Calculated properties

polar o-HfO2 co-doped on the cation sublattice with Y (12.5%) and W (6.25%) (fully relaxed, one Hf26Y4W2O64 SQS, uniform shift-across (SA) switching path through Pbcm, O passing through the cation planes) was studied in r²SCAN (remark: not checked against measurements), where its switching barrier equals 189.6 meV per formula unit, its energy of the reversed state relative to the start, with the dopants left in place equals 1.8 meV per formula unit and its spontaneous polarization (half the charge switched along c) equals 72.9 μC/cm². Within LDA, polar orthorhombic (Pca21) HfO2 with Y on 6.25% of the cation sites and compensating vacancies on 1.56% of the O sites (biaxially strained (-2%) (111) film, single Hf30Y2O63 SQS, coherent polarization reversal, O-crossing path through Pbcm (cation planes traversed)) (remark: not checked against measurements) is found to have a switching barrier of 149.1 meV per formula unit, an energy of the reversed state relative to the start, with the dopants left in place of 8.6 meV per formula unit and a spontaneous polarization (half the charge switched along c) of 66.1 μC/cm². polar orthorhombic (Pca21) ZrO2 with In on 6.25% of the cation sites and compensating vacancies on 1.56% of the O sites ((111) thin film, +2% epitaxial strain, one Zr30In2O63 SQS supercell, lowest unconstrained path found for ferroelectric switching of 32 f.u.) was studied in PBEsol (remark: not checked against measurements; its saddle is one of uniform reversal), where its switching barrier equals 14.2 meV per formula unit. wurtzite GaN alloyed with In at 8.33% of the cation sites (Ga44In4N48 SQS (one configuration), (0001) film strained biaxially by -2%, homogeneous +P to -P or reverse switching through the layered hexagonal structure) was studied in r2SCAN+rVV10 (remark: not checked against measurements), where its switching barrier equals 666.5 meV per formula unit, its energy of the reversed state relative to the start, with the dopants left in place equals 0.0 meV per formula unit and its spontaneous polarization (half the charge switched along c) equals 139.9 μC/cm². Within PBEsol, Al,Ti-codoped polar orthorhombic (Pca2_1) Hf0.5Zr0.5O2 with Al on 6.25% and Ti on 3.12% of the cation sites and compensating vacancies on 1.56% of the O sites (0 GPa, one Zr15Hf14Al2TiO63 quasirandom supercell, lowest of the unconstrained ferroelectric switching paths found, 32 formula units) (remark: not checked against measurements) is found to have a switching barrier of 25.6 meV per formula unit. Within r²SCAN, Ti-substituted Pca2₁ ZrO2, 12.5% of cation sites ((001) thin film, -2% epitaxial strain, one Zr28Ti4O64 SQS supercell, lowest unconstrained path found for ferroelectric switching of 32 f.u.) (remark: not checked against measurements; the path passes a structure below both polar states) is found to have a switching barrier of 22.2 meV per formula unit. polar o-ZrO2 co-doped on the cation sublattice with Ca (6.25%) and Nb (12.5%) (zero external stress, single Zr26Nb4Ca2O64 SQS cell, concerted ferroelectric switching via tetragonal geometry) was studied in r2SCAN+rVV10 (remark: not checked against measurements), where its switching barrier equals 30.5 meV per formula unit, its energy of the reversed state relative to the start, with the dopants left in place equals -14.4 meV per formula unit and its spontaneous polarization (half the charge switched along c) equals 52.1 μC/cm².